[rVV10] H2I3 in Fdd2, substitutional sulfur on the iodine site (site 1 of 2), 1 in every 18 substituted: a = 2.954 Å, b-axis lattice constant = 24.50 Å, c = 16.90 Å, mean dopant-site bond length (CN = 2) = 2.584 Å, ΔV_atom/V_atom = -4.317 %
[DFT-LDA] Ti3Sn, (110) film, about 10 Å thick, with Si for the outermost Sn (remark: doubtful): E_vac − EF = 4.62 eV
[HSE06 hybrid DFT] TaRuRhGa in I-4m2, (100) facet, slab thickness = 4.1 Å: density of states within about 0.2 eV of the Fermi energy = 0.664 states/eV per atom
[HSE06 hybrid DFT] β-Nb2C in P-31m, B substituting for C (site 1 of 2), 16.7% B: density of states within about 0.4 eV of the Fermi energy = 0.380 states/eV per atom
[DFT (PBEsol)] LaCrAs2, (11-20) film, about 8 Å thick (on the ordered crystal's own axes), with Pr for the outermost La: nearest-neighbor distance averaged over all atoms = 2.588 Å, height difference Δz between the highest and lowest atoms = 6.095 Å, distance from a substituent to the closest unsubstituted atom of the slab = 2.883 Å
[DFT (PBEsol)] Au6Cu7 in R-3m: atomic volume = 14.0 Å³ per atom
[HSE06 hybrid DFT] Ta4FeRh, (101) film, ≈8-Å-thick layer: calculated bandgap energy = 0.00 eV
[r2SCAN meta-GGA] Ta2AuAl in P4mm, (110) facet, slab thickness = 4.0 Å: density of states within about 0.2 eV of the Fermi energy = 0.863 states/eV per atom
[DFT-LDA] KNaZnSe2 in C2/c, (001) facet, slab thickness = 5.4 Å (remark: doubtful: it includes the strain energy of another functional's geometry): surface energy γ = 0.44 J m⁻²
[GW (G₀W₀@r2SCAN)] ordered Si0.5Ge1.5N2O in P1: calculated max. energy gap near EF = 5.534 eV, calculated gap between the highest occupied and lowest unoccupied levels = 5.534 eV
[N12] molybdenum phosphide (MoP) in P3m1, substitutional yttrium on the molybdenum site, 1 in every 18 substituted (remark: doubtful: it includes the strain energy of another functional's geometry): substitution energy = 1.08 eV
[r2SCAN+D3(BJ)-ATM] Ti5Nb in Amm2, (010) facet, slab thickness = 8.2 Å (remark: doubtful: it includes the strain energy of another functional's geometry): surface energy γ = 2.20 J m⁻²
[DFT-LDA] Mn2Co3Ni3 in P4mm (remark: doubtful): density of states within about 0.4 eV of the Fermi energy = 1.358 states/eV per atom, spin polarization near EF = 42.33 %, largest local spin magnetic moment μ_spin = 2.728 Bohr magnetons
[HSEsol] Sn3PtS4Se4 in P1, neutral selenium antisite on the tin site (site 2 of 3), 24-site supercell: calculated max. energy gap near EF = 1.283 eV, calculated gap between the highest occupied and lowest unoccupied levels = 1.283 eV
[DFT-LDA] CaPS3, neutral S-on-P antisite in a sheet, 40-atom cell (remark: doubtful): E_vac − E_VBM = 5.58 eV
[HSE06 hybrid DFT] Ti2Ag3 in I4/mmm: calculated bandgap energy = 0.00 eV
[HSE06 hybrid DFT] ordered Ba0.5Sr0.5In2O4 in Pm: formation energy from the elements = -2.00 eV per atom
[HISS] Rb2PdF3Br in Amm2, (110) facet, slab thickness = 5.4 Å (remark: doubtful: the cells may differ in a second way, such as a distortion that only some of them made, so their differences needn't come from the stated change): E_vac − E_VBM = 6.56 eV
[HSE06 hybrid DFT] KGaSe2 in C2/c, (001) facet, slab thickness = 5.4 Å: surface energy γ = 0.28 J m⁻²
[rVV10] Hf3V2Se9Te in P3m1, neutral hafnium antisite on the vanadium site (next to 3 Se and 3 Te), 45-site supercell: largest local spin magnetic moment μ_spin = 1.339 Bohr magnetons
[WC] potassium tetrafluorobromate (KBrF4) in I4/mcm, substitutional cesium on the potassium site, 1 in every 4 substituted (remark: doubtful: it includes the strain energy of another functional's geometry): substitution energy = 0.02 eV
[PBEsol+D3(BJ)] AlPS4 in C2/m, neutral P interstitial, 48-atom cell, from the pure elements (remark: doubtful: it includes the strain energy of another functional's geometry): formation enthalpy = 2.08 eV
[r2SCAN meta-GGA] Y6MnAs2 in P-62m: density of states within about 0.2 eV of the Fermi energy = 0.356 states/eV per atom, spin polarization near EF = 27.48 %, largest local spin magnetic moment μ_spin = 3.855 Bohr magnetons
[DFT (PBEsol)] yttrium indium oxide (YInO3) in P63cm, substitutional ruthenium on the indium site, 1 in every 6 substituted: substitution energy = 3.77 eV